formula; symmetry; case; theory; remark; result
HfO2; Pca21; Y on Hf's site next to Y on Hf's site, charge -1, spin 1/2, about C1 symmetry, nucleus: Hf with 7 O at 2.03 to 2.28 Å, 4.51 Å from the atom with the most spin; PBEsol on HSE06 geometries; "this charge is never the stable one; the electron may be partly the host's own"; atomic spin population (Voronoi partitioning) 0.001 electrons
HfB2; P6/mmm, #191; cleavage fracture on (10-10) planes, AlB2 structure, interlayer spacing of 0.91 Å at the cleavage plane before separation, one face Hf-terminated and the other B-terminated; r2SCAN meta-GGA; r2SCAN probably overstates the clean faces' magnetism; "rigid-body separation energy E_sep at a crack opening of 1.05 Å 4.967 J m-2; rigid-body separation energy E_sep at a crack opening of 1.4 Å 6.210 J m-2; rigid-body separation energy E_sep at a crack opening of 1.9 Å 7.372 J m-2; rigid-body separation energy E_sep at a crack opening of 2.6 Å 8.453 J m-2; rigid-body separation energy E_sep at a crack opening of 3.6 Å 9.244 J m-2; rigid separation energy in the large-separation limit 9.597 J m-2"
hydrolytic Si–N scission mediated by aqueous NH3 in a Si(NHSiH3)(NH2)2-NHSiH3 cluster representing silicon nitride; -; 3 extra explicit H2O, [etchant] = 1 M, associative pathway; LC-ωPBE-D3(BJ)/SMD//B3LYP-D4; this method missed its lab check; "free energy of the pre-reaction complex with respect to the isolated reactants at 25 °C 22.8 kJ mol⁻¹; first transition-state free energy with respect to infinitely separated reactants (silicon–oxygen bond formation and hydrogen transfer, 25 °C) 63.8 kJ mol⁻¹; Gibbs free energy at 25 °C of adduct intermediate Int1 referenced to the infinitely separated reactants 63.3 kJ mol⁻¹; ΔG of the second intermediate vs. separated reactants (adduct, 25 °C) 2.5 kJ mol⁻¹; G_rel of the 3rd TS (2 H transfers, T = 25 °C, separated reactants as reference) 43.0 kJ mol⁻¹; G_rel of the 3rd intermediate (adduct, T = 25 °C, zero at isolated reactants) 29.6 kJ mol⁻¹"
amorphous In-Ga-Zn oxide (In:Ga:Zn = 1:1:4); -; O atom (neighbours Zn at 1.84 Å (which has 3 O), Zn at 1.96 Å (5 O), In at 2.13 Å (5 O)), defect-free, quenched sample 5; r2SCAN meta-GGA; "not checked against measurements; a learned potential made the glass"; initial-state O 1s core-level shift (CLS) from the mean O binding energy in the defect-free film -0.13 eV
InGaZnO4 (amorphous, surface OH: 6.9 nm⁻²); -; "band of the O-H stretch of weakly hydrogen-bonded OH bonded to Ga and In (one mode per cell) at the reacting site before the step O-H* + O-Si(SiCl3)Cl2* → (O)2Si(SiCl3)Cl* + HCl (earlier: Si2Cl6 binds at O-H and loses Cl as HCl; SiCl3 = trichlorosilyl), lateral cell size 1.2 nm²"; DFT (PBEsol); "such values missed their lab check in r2SCAN+rVV10; one small patch, and a learned potential made the glass"; harmonic vibrational frequency 3535 1/cm
the reactant complex of the gas-phase oxidative addition CuI + H2O → CuH(OH)I; -; singlet; ωB97X-D3(BJ); -; "ΔS with respect to the free reactants at 298 K and 1 bar -122.0 J/(mol K); Hirshfeld charge of the first reactant fragment -0.20 e"
adsorbate-free MgO(100); -; recoil ejection of Mg from the surface, one trajectory, Mg atom with 5 Mg-O bonds to the surface, 0.04 Å down from the highest atom, given 16.2 eV at 25° from the outward surface normal, random unshadowed azimuth, cell area 1.41 nm², T = 0 K; r2SCAN molecular dynamics; -; "PE gain (t = 5.62 fs) 1.30 eV; PE gain (t = 10.74 fs) 3.28 eV; PE gain (t = 16.34 fs) 5.35 eV; PE gain (t = 22.65 fs) 7.17 eV; PE gain (t = 29.8 fs) 8.70 eV; PE gain (t = 39.22 fs) 10.21 eV"
amorphous Ga-Zn mixed oxide with a molar Ga-to-Zn ratio of 2:1; -; "Ga atom (with a share of the trapped electrons; neighbours O at 1.88, 1.93 and 1.98 Å; H at 2.05 Å; nearest metal Ga at 2.42 Å; 1.47 Å from the defect) at an O vacancy holding one H (charge -1; as H on metal; the missing O was bonded to 3 Ga; nearest metals Ga at 1.5 Å, Ga at 1.7 Å, Ga at 2.1 Å, Zn at 3.6 Å and Ga at 3.6 Å)"; HSE06 ΔSCF on r2SCAN geometries; "not checked against measurements; a learned potential made the glass; metals trap two of the electrons; without the cell's charged background, about 0.2 eV higher per unit of positive charge"; Ga 2p core-level shift (CLS) from the mean Ga binding energy in the pristine film -0.45 eV
hexagonal La2O3; -; Hf_La–Zr_La center, charge +1, spin 1/2, about Cs symmetry, nucleus: La with 7 O at 2.36 to 2.79 Å, 6.49 Å from the atom with the most spin, mean of 2 alike; PBEsol on HSE06 geometries; this charge is never the stable one; atomic spin population (Voronoi partitioning) 0.005 electrons
SiC; F-43m; N on C's site at the perfect screw dislocation, Burgers vector 1/2⟨110⟩, line along ⟨110⟩, core structure: glide set, reconstructed with a double period, one defect per 12.3 Å of line; r2SCAN meta-GGA; "this method missed its lab check in Si; for the charge and state that HSE06 prefers"; binding energy to the dislocation in charge state +1 (positive = attractive) 0.36 eV
surface step Ru(acac)2(CO)2* → Ru(acac)2(CO)* + CO* on a slab of Ru(0001) carrying 13.2 preadsorbed Al atoms per nm²; -; 1.59 nm² cell, acac: acetylacetonate; rev-vdW-DF2; "this method missed its lab check on clean surfaces' barriers; the barrier may be far too high, as the path may not begin at the reactant's lowest pose; the surface itself rearranges; the search may have missed a lower arrangement of the layer; it binds differently on the clean surface"; transition-state destabilisation relative to the clean surface, both energies referenced to the gas (positive = less stable) 0.90 eV
amorphous oxide with a metal composition of In:Ga:Zn = 3:2:1; -; In atom (bonded to 6 O at 2.15 to 2.30 Å), melt-quench model no. 8, without defects; r2SCAN with semicore states; "such values missed their lab check, which had only other elements; a learned potential made the glass"; ¹¹⁵In NQCC (C_Q) 153 MHz
Ge; -; C_Ge–In_Ge center, defect charge -1, lattice constants taken from experiment; r2SCAN meta-GGA; -; "average net Bader charge of 3 germanium atoms at a distance of 2.6 Å from the defect centre 0.37 e; average net Bader charge of 3 germanium atoms at a distance of 3.3 Å from the defect centre -0.13 e; average net Bader charge of 5 germanium atoms at a distance of 4.0 Å from the defect centre -0.02 e; average net Bader charge of 5 germanium atoms at a distance of 4.3 Å from the defect centre -0.01 e; average net Bader charge of 3 germanium atoms at a distance of 4.7 Å from the defect centre -0.02 e"
amorphous oxide with a metal composition of In:Ga:Zn = 1:2:1; -; "Zn atom (bonded to 3 O; 3.40 Å from the defect) at an O vacancy holding two H (charge 0; as two H on metals; the missing O was bonded to 2 Ga and 1 Zn; nearest metals Zn at 1.7 Å, Ga at 1.9 Å, Ga at 2.1 Å, Ga at 3.1 Å and Zn at 3.3 Å)"; r2SCAN meta-GGA; "not checked against measurements; a learned potential made the glass; with the core hole its sign may differ"; "initial-state Zn 1s core-level shift (CLS) from the mean Zn binding energy in the defect-free film 0.24 eV; ΔEB(Zn 1s, initial state) with respect to the same site in the defect-free cell 0.05 eV"
Ag at the Mo(110)/bcc Ta(110) coincidence interface; -; solute coverage 1 atom per 0.63 nm², 9:8 coincidence cell, 19.5° rotation, Ta strained 1.1% and 1.1%; r2SCAN meta-GGA; "not checked against measurements; an idealized interface, with no sites tried inside the Ta; an atom of the conductor has entered the other material"; energy change on moving the solute from a substitutional site in bulk Mo to the most stable segregation site -0.60 eV
ordered Hf0.5Zr0.5O2; Pc, #7; Al_Zr–N_O center, polar orthorhombic phase, Hf and Zr in alternate (001) planes, charge +3, spin 1/2, on the O site with 1 Hf and 2 Zr at a mean 2.11 Å, about C1 symmetry, nucleus: Al with 4 O at 1.79 to 1.90 Å, 1 N at 1.94 Å, 1 Hf at 2.92 Å and 1 Zr at 2.92 Å, part of the defect, 1.94 Å from the atom with the most spin; DD-PBE0 on HSE06 geometries; the isotropic part lacks core polarization; "²⁷Al Fermi contact coupling A_iso 32.7 MHz; axial part b of the aluminum-27 hyperfine interaction (A∥ = A_iso + 2b) 5.25 MHz"